[HSE06] Ga2AlAs2Sb (#156), (11-20) facet, 4.1 Å film: calculated bandgap energy = 2.21 eV
[PBE+D3(BJ)] AlInB6N4P4 (#6) (remark: doubtful: the gap is so narrow that the bands may be crossed or inverted): calculated bandgap energy = 0.02 eV